Simulation summary

According to PBEsol, LiBaSnGe in Cmcm has a phonon-limited resistivity at 300 K along the best direction of 28.61 μΩ cm, a ratio of the highest to the lowest resistivity by direction of 9.69, a phonon-limited resistivity at 77 K by Ziman's formula of 8.66 μΩ cm, a rise of the phonon-limited resistivity with temperature at 300 K of 0.35 % per K, a Drude lifetime of the electrons at 300 K of 6.1 fs and a plasma energy in PBEsol of 4.37 eV. At the PBEsol level, strontium nitride (Sr2N) in P-3m1 shows a phonon-limited resistivity at 300 K along the best direction of 5.88 μΩ cm, a ratio of the highest to the lowest resistivity by direction of 10.57, a phonon-limited resistivity at 77 K by Ziman's formula of 1.10 μΩ cm, a rise of the phonon-limited resistivity with temperature at 300 K of 0.39 % per K, a Drude lifetime of the electrons at 300 K of 87.2 fs and a plasma energy in PBEsol of 2.58 eV. According to PBEsol, ScTi2N3 in I4/mmm has a phonon-limited resistivity at 300 K along the best direction of 20.59 μΩ cm, a ratio of the highest to the lowest resistivity by direction of 1.11, a phonon-limited resistivity at 77 K by Ziman's formula of 1.67 μΩ cm, a rise of the phonon-limited resistivity with temperature at 300 K of 0.44 % per K, a Drude lifetime of the electrons at 300 K of 6.2 fs and a plasma energy in PBEsol of 5.98 eV. At the PBEsol level, La2AsI2 in P-3m1 shows a phonon-limited resistivity at 300 K along the best direction of 29.41 μΩ cm, a ratio of the highest to the lowest resistivity by direction of 36.42, a phonon-limited resistivity at 77 K by Ziman's formula of 8.32 μΩ cm, a rise of the phonon-limited resistivity with temperature at 300 K of 0.35 % per K, a Drude lifetime of the electrons at 300 K of 15.9 fs and a plasma energy in PBEsol of 2.66 eV. At the r2SCAN level, intermetallic NaPd3Sn2 in P6mm shows a phonon-limited resistivity at 300 K along the best direction of 16.49 μΩ cm. At the PBEsol level, tetragonal YC2 in I4/mmm shows a phonon-limited resistivity at 300 K along the best direction of 9.26 μΩ cm, a ratio of the highest to the lowest resistivity by direction of 1.70 and a resistivity at 300 K of a square wire 8 nm wide of 17.2 μΩ cm. According to PBEsol, Na2BH4 in P2_1/m has a phonon-limited resistivity at 300 K along the best direction of 43.90 μΩ cm, a ratio of the highest to the lowest resistivity by direction of 29.48, a phonon-limited resistivity at 77 K by Ziman's formula of 13.91 μΩ cm, a rise of the phonon-limited resistivity with temperature at 300 K of 0.35 % per K, a Drude lifetime of the electrons at 300 K of 9.2 fs and a plasma energy in PBEsol of 2.78 eV. At the PBEsol level, sodium aluminum germanide (NaAlGe) in P4/nmm shows a phonon-limited resistivity at 300 K along the best direction of 91.23 μΩ cm, a ratio of the highest to the lowest resistivity by direction of 24.77, a phonon-limited resistivity at 77 K by Ziman's formula of 24.71 μΩ cm, a rise of the phonon-limited resistivity with temperature at 300 K of 0.36 % per K, a Drude lifetime of the electrons at 300 K of 10.0 fs and a plasma energy in PBEsol of 1.91 eV.